First-principles data

Q: What does DFT (r2SCAN) give for a substitutional zinc impurity at the zirconium site in monoclinic ZrO$_2$ (M$_{tot}$ = 2 μ_B at q = +2, M$_{tot}$ = 1 μ_B at q = +1) (remark: the same atoms are lower as another defect; one charge is never the lowest (negative U); such values missed their lab check)?
A: The effective phonon energy at charge +2, +2/+1 configuration coordinate is 27 meV, the Franck–Condon shift d$_{FC}$ in charge state +1, from the geometry of charge state +2 is 1.00 eV, the S (q = +1, from the q = +2 geometry) is 24, the effective phonon energy at charge +1, +2/+1 configuration coordinate is 34 meV and the luminescence band width at 0 K for capture of an electron by the defect with charge +2 is 0.47 eV.

Task: estimate the DD-r2SCAN result for the lithium–tin complex (Li$_{\mathrm{Zn}}$–Sn$_{\mathrm{In}}$) in InGaZnO$_4$ (space group P2/m) (ordered-cation cell, In site, coordination number 6 (O), d$_{avg}$ = 2.19 Å, M = 2 μB (q = +2), M = 1 μB (q = +1)) (remark: the pair isn't bound at some charges; such values missed their lab check).
Answer: effective phonon energy at charge +2, +2/+1 configuration coordinate 29 meV, Franck–Condon shift d$_{FC}$ in charge state +1, from the geometry of charge state +2 1.33 eV, S (q = +1, from the q = +2 geometry) 36, effective phonon energy at charge +1, +2/+1 configuration coordinate 33 meV and luminescence band width at 0 K for capture of an electron by the defect with charge +2 0.54 eV

Q: What does DFT (r2SCAN) give for a substitutional lanthanum impurity at the hafnium site in zircon-type HfSiO$_4$ (M$_{tot}$ = 1 μ_B at q = 0, M$_{tot}$ = 0 μ_B at q = -1) (remark: less sure for a partly filled level; such values missed their lab check)?
A: The effective phonon energy at charge 0, 0/-1 configuration coordinate is 33 meV, the Franck–Condon shift d$_{FC}$ in charge state -1, from the geometry of charge state 0 is 0.36 eV, the S (q = -1, from the q = 0 geometry) is 4.7, the effective phonon energy at charge -1, 0/-1 configuration coordinate is 41 meV and the luminescence band width at 0 K for capture of an electron by the defect with charge 0 is 0.42 eV.

Q: What does HISS give for a missing aluminum atom in rhombohedral LaAlO$_3$ (space group R$\bar{3}$c) (M$_{tot}$ = 0 μ_B at q = -1, M$_{tot}$ = 1 μ_B at q = -2) (remark: one charge is never the lowest (negative U); one vibration describes it poorly; such values missed their lab check)?
A: The effective phonon energy at charge -1, -1/-2 configuration coordinate is 90 meV and the effective phonon energy at charge -2, -1/-2 configuration coordinate is 42 meV.

Q: What does DFT (r2SCAN) give for the phosphorus–vacancy complex (P$_{\mathrm{Si}}$–V$_{\mathrm{Ge}}$) in zincblende Si$_{0.5}$Ge$_{0.5}$ (ordered alloy, total magnetic moment 1 μB for q = 0 and 0 μB for q = -1) (remark: the same atoms are lower as another defect; such values missed their lab check)?
A: The effective phonon energy at charge 0, 0/-1 configuration coordinate is 12 meV, the Franck–Condon shift d$_{FC}$ in charge state -1, from the geometry of charge state 0 is 0.34 eV, the S (q = -1, from the q = 0 geometry) is 21, the effective phonon energy at charge -1, 0/-1 configuration coordinate is 16 meV and the luminescence band width at 0 K for capture of an electron by the defect with charge 0 is 0.06 eV.

Task: estimate the hybrid DFT (HSE06) result for a substitutional titanium impurity at the tin site in tetragonal rutile SnO$_2$ (M$_{tot}$ = 1 μ_B at q = +1, M$_{tot}$ = 0 μ_B at q = 0) (remark: such values missed their lab check).
Answer: effective phonon energy at charge +1, +1/0 configuration coordinate 29 meV, Franck–Condon shift d$_{FC}$ in charge state 0, from the geometry of charge state +1 1.27 eV, S (q = 0, from the q = +1 geometry) 35, effective phonon energy at charge 0, +1/0 configuration coordinate 32 meV and luminescence band width at 0 K for capture of an electron by the defect with charge +1 0.53 eV

Q: What does DFT (r2SCAN) give for the gold–silicon complex (Au$_{\mathrm{Si}}$–Si$_{\mathrm{i}}$) in diamond cubic Si (μ$_{tot}$(q = 0) = 1 μB, μ$_{tot}$(q = -1) = 0 μB, q = 0 in a metastable atomic configuration) (remark: it has rearranged away from the named sites; one charge is never the lowest (negative U); one vibration describes it poorly; such values missed their lab check)?
A: The effective phonon energy at charge 0, 0/-1 configuration coordinate is 7 meV, the S (q = -1, from the q = 0 geometry) is 33 and the effective phonon energy at charge -1, 0/-1 configuration coordinate is 11 meV.

Task: estimate the DFT (r2SCAN) result for a substitutional nitrogen impurity at the oxygen site in tetragonal GeO$_2$ (μ$_{tot}$(q = +2) = 1 μB, μ$_{tot}$(q = +1) = 0 μB, q = +2 in a metastable atomic configuration) (remark: one charge is never the lowest (negative U); one charge would lose its carrier to a band; such values missed their lab check).
Answer: effective phonon energy at charge +2, +2/+1 configuration coordinate 35 meV, Franck–Condon shift d$_{FC}$ in charge state +1, from the geometry of charge state +2 2.02 eV, S (q = +1, from the q = +2 geometry) 36, effective phonon energy at charge +1, +2/+1 configuration coordinate 51 meV and luminescence band width at 0 K for capture of an electron by the defect with charge +2 0.68 eV

Q: What does DFT (r2SCAN) give for the carbon–carbon complex (C$_{\mathrm{Ge}}$–C$_{\mathrm{Ge}}$) in alpha-Ge (M$_{tot}$ = 0 μ_B at q = 0, M$_{tot}$ = 1 μ_B at q = -1) (remark: the pair isn't bound at some charges; one vibration describes it poorly; such values missed their lab check)?
A: The effective phonon energy at charge 0, 0/-1 configuration coordinate is 52 meV and the effective phonon energy at charge -1, 0/-1 configuration coordinate is 14 meV.